Computed values

With GGA-PBEsol, we obtain for an individual Cu adatom on a one-atom-thick Zn overlayer lattice-matched to its Cu(111) substrate (remark: not checked against measurements; the added element's arrangement is assumed) a hopping diffusion barrier in the easiest direction of 0.019 eV.

With r²SCAN+rVV10, we obtain for a lone Rh adatom on the Ru(0001)-(1×1)-H surface with H at the fcc sites (remark: this method missed its lab check on barriers; it has partly or wholly broken a bond of the surface) a hopping diffusion barrier in the easiest direction of 0.431 eV.

Calculations on an isolated Mo adatom on W(110) whose top layer contains Ru at a fraction of 1/4 with RPBE (remark: not checked against measurements; the added element's arrangement is assumed) yield a hopping diffusion barrier in the easiest direction of 0.958 eV.